Simulation summary

| compound | space group | case | method | lowest zone-centre optic mode frequency (negative when imaginary) [1/cm] |
|---|---|---|---|---|
| W2Se3S | - | freestanding sheet, biaxial strain ε_∥ = +1% | Stillinger-Weber (force field) | 119.3 |
| NiPd | #187 | - | EAM (force field) | 98.77 |
| HfZr3S8 | #121 | - | MACE-MPA-0 (machine-learned potential) | -54.52 |
| TaNb3Bi4 | #25 | - | PET-OMAD-S (machine-learned potential) | 35.75 |